{"compound": "CsH2PO3S", "space_group": "Cm", "method": "HSE06", "mean Cs-site bond distance (CN = 5) [angstrom]": 3.314}